First-principles data

Calculations on a free-standing 2D crystal of BiSbSeTe2 (R3m) (2 layers) with HSE06 hybrid DFT yield a calculated lowest direct band-gap energy E_dir of 0.698 eV.